Simulation summary

| Crystal | Space group | Case | Theory | Remark | Result |
|---|---|---|---|---|---|
| cubic copper (Cu) | Fm-3m, no. 225 | complex of an interstitial O atom and a substitutional P_Cu defect, supercell of 108 sites, d<sub>pair</sub> = 1.64 Å, no host neighbors in common, CN(O–Cu) = 4 | r2SCAN | - | relaxation volume change ΔV<sub>rel</sub> on pairing -0.3 Å³; largest displacement among the host lattice atoms 0.14 Å; O Bader charge -1.37 e; shortest oxygen-copper distance 2.09 Å; P Bader charge 0.38 e; shortest phosphorus-copper distance 2.22 Å |
| clean Mo(110) | - | surface Mo atom (bonded to 10 Mo, and to N of the adsorbate; level with the adsorbate-free surface's top heavy atom; one of 3 alike) beside intact adsorbed N2O, surface coverage 0.89 nm⁻² | r2SCAN+rVV10 | at best metastable, as a reacted form is lower | Mo-Mo bond length (min) 2.65 Å; upper end of the Mo–Mo bond-length range 3.42 Å; Mo(surface)-N(adsorbate) bond distance 2.08 Å |
| gaseous SbO2 | - | name: antimony dioxide | ωB97X-D3(BJ) | - | zero-point vibrational energy (ZPVE) 0.103 eV |
| aqueous Si-Ge scission with OH⁻ as the etching species (SiF<sub>3</sub>-GeH<sub>3</sub> cluster for SiGe) | - | 3 additional explicit H₂O, etchant at 1 mol L⁻¹, associative reaction path | PBE0-D3(BJ)/SMD//B3LYP-D4 | this method missed its lab check; ωB97M-V's barriers for Ge and SiGe are far above those from measured etch rates | ΔG‡ at 25 °C (maximum rise in G from the reactants or any prior minimum) 50.6 kJ mol⁻¹; log₁₀(k<sub>TST</sub>/s⁻¹) per bond (25 °C, [etchant] = 1 M) 3.9 |
| gas-phase reaction SiMe3(SiMe3) → SiMe3 + SiMe3 | - | - | ωB97M(2)//PBE0-D3(BJ) | - | bond strength as the dissociation enthalpy at T = 298 K 333.2 kJ mol⁻¹ |
| the gas-phase reaction BMe2(dmae) → BMe2 + dmae | - | dmae: 2-dimethylaminoethoxo | a collision-limit estimate on r2SCAN-D4//PBE0-D3(BJ) | not checked against measurements | log₁₀ of the upper-bound high-pressure-limit rate coefficient in s⁻¹ at 200 °C -35.2; log₁₀ of the upper-bound high-pressure-limit rate coefficient in s⁻¹ at 300 °C -25.3; log₁₀ of the upper-bound high-pressure-limit rate coefficient in s⁻¹ at 400 °C -18.3 |
| w-AlN with Ca at 6.25% of the metal sites and charge-balancing vacancies at 2.08% of the N sites | - | zero external stress, random alloy modelled by one Al<sub>45</sub>Ca<sub>3</sub>N<sub>47</sub> SQS | LDA | the same calculation in r2SCAN+rVV10 missed its lab check | square of the thickness-mode electromechanical coupling factor k<sub>t</sub> 15.6 % |
| ScAl7N8 | Cm | Sn on Al's site, an ordered alloy, on the 2a site with 4 N neighbours at a mean 1.91 Å | HSE06 | - | nearest-neighbor Sn-N distance (charge state +1) 2.01 Å; displacement of Sn from the lattice site in charge state +1 0.03 Å; nearest-neighbor Sn-N distance (charge state -1) 2.11 Å; displacement of Sn from the lattice site in charge state -1 0.24 Å; nearest-neighbor Sn-N distance (charge state -2) 2.27 Å; displacement of Sn from the lattice site in charge state -2 0.26 Å |
| TaF<sub>5</sub>_ads → TaF<sub>4</sub>_ads + F_ads on silicon-terminated TaSi<sub>2</sub>(10-12) | - | - | optB88-vdW//rev-vdW-DF2 | the same calculation in rev-vdW-DF2 missed its lab check; the barrier may be too low, as DFT didn't follow the whole path | activation barrier relative to the adsorbed reactant 0.45 eV; TS energy vs. gas-phase reactant -0.41 eV |
| β-Ga<sub>2</sub>O<sub>3</sub> (010) surface without adsorbates | - | C atom (in C5HF6O2; bonded to 3 F and C; C-F 1.31 to 1.42 Å, C-C 1.57 Å) of reacted hexafluoroacetylacetone (enol) (split into C5HF6O2 (on Ga and O) and H (on O)), surface coverage 0.73 nm⁻² | r2SCAN ΔSCF on r2SCAN+rVV10 geometries | not checked against measurements; the surface is metastable, as it has a lower form; other products may be lower; less sure, as electrons probably drifted into a level that the hole pulls down | C 1s core-level shift with respect to the C atom of gaseous hexafluoroacetylacetone that is bonded to 3 F and C and lies 1.34, 1.34, 1.34 and 1.52 Å from its heavy neighbours -0.98 eV; final-state (screening) part of the C 1s shift (relative to C bonded to 3 F and C in gaseous Hhfac, 1.34, 1.34, 1.34 and 1.52 Å from its heavy neighbours) -1.32 eV |
| reactant complex of the gas-phase reaction Hf(N(CH3)2)3Cp + SiH3OH → Hf(N(CH3)2)2(OSiH3)Cp + HN(CH3)2 | - | singlet; second reactant: a molecular model of a lone silanol, in its smallest model; surface modeled: silica | PBE0-D3(BJ)//ωB97X-D3(BJ) | not checked against measurements | H − H(separated reactants) at 298 K -51.7 kJ mol⁻¹ |
| alpha-AlF<sub>3</sub> (01-12) slab with one surplus AlF<sub>3</sub> formula unit on the surface | - | ligand transfer F* + GaCl3 → Cl* + GaFCl2, which hands Cl to the added Al atom (originally bonded to 5 F), 1.92 nm^2 surface supercell | r2SCAN+rVV10 | not checked against measurements | reactant adsorption energy before reaction (negative means binding) -2.02 eV; reaction energy from the separated reactants to the separated products 0.66 eV; E(adsorbed products) − E(separated reactants) -1.00 eV; energy of the desorbed gaseous product relative to its adsorbed state 1.66 eV |
| second transition state in the aqueous cleavage of the Ge-Ge bond of Ge(GeH3)3-GeH3 (a cluster model of germanium) by HF2⁻ | - | 3 further explicit waters, etchant at 1 mol/L, direct path with no adduct; at this point: 2 H transfers | ωB97M-V/SMD//B3LYP-D4 | - | charge of the central Ge in Knizia's intrinsic atomic orbital scheme 0.46 e; leaving Ge atom charge (IAO) -0.12 e |
| quartz-type germanium dioxide | - | complex of interstitial hydrogen and an oxygen vacancy, charge +1, atom: Ge with 3 O at 1.74 to 1.95 Å and 1 Ge at 2.50 Å, 1.3 Å from the defect | PBEsol ΔSCF on r2SCAN geometries | such values missed their lab check | Ge 2p core-level shift relative to the perfect crystal 0.82 eV |
| dissociation of adsorbed Ru(cyclo[C(CHCH<sub>3</sub>)CHCHCHCHCH])(CH<sub>2</sub>CHCHCH<sub>2</sub>) into Ru(CH<sub>2</sub>CHCHCH<sub>2</sub>)* and cyclo[C(CHCH<sub>3</sub>)CHCHCHCHCH]* on Ru(10-11) | - | - | harmonic transition-state theory on RPBE//rev-vdW-DF2 | a bond is so stretched that an adsorbate may be little more than its pieces; no saddle, and the path may rise further | log10 of the rate constant of the forward reaction in s⁻¹ at 200 °C 11.0; log10 of the rate constant of the forward reaction in s⁻¹ at 300 °C 11.3; log10 of the rate constant of the forward reaction in s⁻¹ at 400 °C 11.5 |
| a-TiO<sub>2</sub> slab with 4.1 surface OH per nm² | - | reaction O-H* + TiCl4 → O-TiCl3* + HCl at a full inhibitor layer of butanethiol (bound by BuSH + OH* → C4H9S* + H2O; 2.7 per nm²), in-plane cell area 1.46 nm², pressure of the gas 10 Pa | transition-state theory on optB88-vdW//r2SCAN+rVV10 | not checked against measurements; an unconfirmed saddle; one patch of a glass that a learned potential made; with estimated vibrations | Arrhenius activation energy of the reaction from the adsorbed state at 250 °C 0.81 eV; log10(k/s⁻¹) from the adsorbed state at 250 °C 5.3; log10 of the backward rate constant (s⁻¹) at 250 °C 12.6; decadic logarithm of the reaction probability per incident molecule at 250 °C 0.0 |
| hydroxylated m-ZrO<sub>2</sub>(-111) slab carrying 4.5 bridging OH per nm² | - | bis(ethylcyclopentadienyl)ruthenium adsorbed on a full inhibitor layer of acetylacetone (enol) (bound by Hacac + OH* → C5H7O2* + H2O; 3.0 per nm²), less one molecule per cell,, simulation cell cross-section 1.33 nm² | transition-state theory on ωB97M-V//r2SCAN+rVV10 | not checked against measurements; the reference layer relaxed to a lower form; with estimated vibrations | k<sub>B</sub> T² d ln k<sub>des</sub>/dT for molecular desorption at 250 °C 0.94 eV; log10 of the molecular desorption rate constant in s⁻¹ at 150 °C 7.1; log10 of the molecular desorption rate constant in s⁻¹ at 250 °C 9.2; log10 of the molecular desorption rate constant in s⁻¹ at 350 °C 10.6 |
| amorphous In-Ga-Zn oxide (In:Ga:Zn = 10:1:1) | - | O atom (bonded to 3 In and 1 Zn; 3.28 Å from the defect) at an O vacancy holding one H (charge +1; as H on metal; the missing O was bonded to 3 In; nearest metals In at 2.1 Å, In at 2.3 Å, In at 2.4 Å, In at 2.9 Å and Zn at 3.2 Å) | r2SCAN | not checked against measurements; a learned potential made the glass; without the cell's charged background, about 0.2 eV higher per unit of positive charge; with the core hole its sign may differ | O 1s XPS binding energy shift (initial-state approximation) referenced to the mean of all O sites in the defect-free film 0.45 eV; O 1s binding energy shift in the initial-state approximation, relative to the same atom without the defect 0.07 eV |
| zincblende SiGe | - | complex of interstitial oxygen and interstitial fluorine, an ordered alloy, charge -1, Cs symmetry, local vibrational mode: the highest of 7 found about its light atoms, mainly a stretch of Si-O | r2SCAN | the defect has a further local mode, which wasn't calculated | vibrational frequency in the harmonic approximation 939 1/cm; harmonic vibrational frequency (64-site supercell, single k-point) 945 1/cm; harmonic wavenumber after ¹⁶O → ¹⁸O isotopic substitution of the defect's oxygen 900 1/cm; ω<sub>harm</sub> (²⁸Si → ³⁰Si at one Si 1.63 Å from defect O) 931 1/cm |
| Cu2O | Pn-3m | Cl on O's site, in its lowest form at each charge | DD-r2SCAN | not checked against measurements | lowest principal value of the force dipole tensor at defect charge q = +1, Fermi level at the top of the valence band (positive when it dilates the crystal) 14.7 eV; intermediate principal double-force moment of the defect (elastic dipole, positive = expansive), charge +1, Fermi level at the top of the valence band 14.8 eV; largest principal value of the elastic dipole tensor in charge state +1 with the Fermi level at the VBM (positive for lattice expansion) 14.8 eV |
| amorphous SiO2 of ordinary density, built by bond switching | - | one CO molecule, at one cell's lowest site, centred 3.26 Å from the nearest atom of the undisturbed glass, closest contact C to O 3.13 Å, at rest | r2SCAN+rVV10 | the glass is a bond-switching model | highest harmonic frequency of the guest (host atoms fixed) 2180 1/cm; 2nd highest guest harmonic frequency in the frozen-host approximation 150 1/cm; 3rd highest harmonic frequency of the guest (host atoms fixed) 100 1/cm; harmonic vibrational frequency of the guest's 4th highest mode with the glass atoms frozen 80 1/cm; harmonic vibrational frequency of the guest's 5th highest mode with the glass atoms frozen 60 1/cm |
| CO<sub>2</sub> adsorbed on (110)-oriented, Al/Ni-terminated NiAl after prior adsorption of 8.5 CO per nm² | - | cell cross-section 0.94 nm^2 | RPBE//rev-vdW-DF2 | the same calculation in rev-vdW-DF2 missed its lab check on clean surfaces; it binds differently on the clean surface | ΔΔE_ads vs. clean surface (positive = weaker binding) -0.05 eV |
| monoclinic HfO2 | P21/c | Cr on Hf's site, charge -2, spin 2, about C1 symmetry, nucleus: Cr with 4 O at 1.98 to 2.13 Å, part of the defect and with the most spin | r2SCAN on HSE06 geometries | transition-metal guests' couplings missed their lab check; the orbital term is left out, and may be large; in a test radical the isotropic part was over 25% off the all-electron value | ⁵³Cr isotropic hyperfine parameter a 11.0 MHz; axial part (A∥ − A<sub>iso</sub>)/2 of the ⁵³Cr hyperfine tensor -4.92 MHz |
| cubic scandium trialuminide (Al<sub>3</sub>Sc) | Pm-3m, no. 221 | silver atom occupying a scandium lattice site | r2SCAN | not checked against measurements | defect formation energy of dissolved Ag, chemical potentials fixed by bulk Ag and bulk Sc 3.02 eV |
| gaseous Mo(cod)(CO)2 | - | name: dicarbonyl(1,5-cyclooctadiene)molybdenum | binary-encounter-Bethe (BEB) theory on Hartree-Fock orbitals with an ωB97M-V threshold | not checked against measurements; Hartree-Fock's electronic state may differ from DFT's | total cross section for ionization by electron impact at 50 eV 28.5 Å²; total cross section for ionization by electron impact at 70 eV 30.3 Å²; total cross section for ionization by electron impact at 100 eV 29.8 Å²; total cross section for ionization by electron impact at 200 eV 23.9 Å²; total cross section for ionization by electron impact at 500 eV 14.2 Å²; total cross section for ionization by electron impact at 1000 eV 8.65 Å² |
| cubic nickel (Ni) | Fm-3m, no. 225 | bound vacancy–nitrogen pair, ferromagnetic, N coordinated by 5 Ni, including the vacancy formation energy, referenced to NH<sub>3</sub> with H<sub>2</sub> released | PBEsol on rescaled RPBE geometries | not checked against measurements | dissolution energy neglecting zero-point vibrations 2.87 eV; ZPE-corrected solution energy (ZPE from RPBE) 2.46 eV |
| bare θ-TaN(0001), ending in Ta | - | - | PBEsol ΔSCF on r2SCAN+rVV10 geometries | its lab check passed, but had no case like this; its calibration, in a metal, may not carry over | Ta 4f7/2 XPS peak position in the bulk (interior line, binding energy from the Fermi level, calibrated to one measured peak) 23.30 eV |
| H<sub>2</sub>S on Ge(100)-(2×1) with each dimer atom capped by a single H | - | adsorbed without dissociation, 0.78/nm² | rev-vdW-DF2//r2SCAN+rVV10 | not checked against measurements | E<sub>ads</sub> (negative for stable adsorption) -0.20 eV |
| clean W(110) | - | C atom (in CH3; bonded to 3 H, and to 3 W of the surface; one of 2 alike) of reacted AlMe3 (split into CH3Al (on W) and 2 × CH3 (on W)), surface coverage 0.88 nm⁻² | r2SCAN+rVV10 | other products may be lower | min. C-H bond distance 1.11 Å; C-H bond length (max) 1.13 Å; shortest adsorbate–surface C–W distance 2.24 Å; maximum C–W bond distance to the substrate 2.47 Å; vertical distance above the highest heavy atom of the adsorbate-free surface 1.7 Å |
| gaseous CClBrI2⁺ | - | doublet, rearranged, cation of: bromochlorodiiodomethane | ωB97X-D3(BJ) | - | Hirshfeld ρ<sub>s</sub>(Br) 0.00; Hirshfeld spin density on each iodine atom 0.49 |
| amorphous mixed oxide of indium, gallium and zinc in the atomic proportions 2:1:1 | - | O atom (bonded to 2 In and 1 Ga; 1.58 Å from the defect) at interstitial H (charge +1; as a hydroxyl; nearest metals Ga at 2.3 Å, In at 2.4 Å, Ga at 2.5 Å, Ga at 2.8 Å and In at 3.0 Å) | LAK on r2SCAN geometries | such values missed their lab check; a learned potential made the glass | ¹⁷O quadrupolar coupling constant C_Q -3.57 MHz |
| Si-H bond breaking in SiH<sub>3</sub>-H (etch species: HF<sub>2</sub>⁻, solvent: water) | - | 3 additional explicit H₂O, etchant at 1 mol L⁻¹, associative reaction path | ωB97M-V/C-PCM//B3LYP-D4 | this method missed its lab check | ΔG of the reactant complex vs. separated reactants (25 °C) 27.8 kJ mol⁻¹; Gibbs free energy of the first transition state (Si-F bond formation and 2 H transfers) relative to the separated reactants at 25 °C 70.1 kJ mol⁻¹; ΔG(separated reactants → intermediate adduct) at 25 °C 59.6 kJ mol⁻¹; ΔG(separated reactants → TS2) for Si–H bond cleavage with transfer of H at 25 °C 71.1 kJ mol⁻¹; ΔG of the product complex vs. separated reactants (25 °C) -66.1 kJ mol⁻¹ |